Computed values

At the r2SCAN+rVV10 level, N adsorbed on clean NiAl(110), coverage 13.0 nm⁻² (0.92 nm² cell) (remark: a rebuilt layer, which a real surface needn't reach; from a provisional projection; its electronic state is in doubt; r2SCAN+rVV10's magnetism here may be an artefact) shows a mean ICOHP of the intact back bonds to Ni before the modification (surface Al bonded to 1 N of the added atoms) of -1.31 eV and a mean ICOHP of the intact back bonds to Ni after the modification (surface Al bonded to 1 N of the added atoms) of -1.30 eV.